Computed values

[SCAN] SrCaMg3Ga (R3m) (remark: doubtful: it includes the strain energy of another functional's geometry): mixing enthalpy with respect to R-3m Ca2Mg3Ga and R-3m Sr2Mg3Ga = 3.661 meV per atom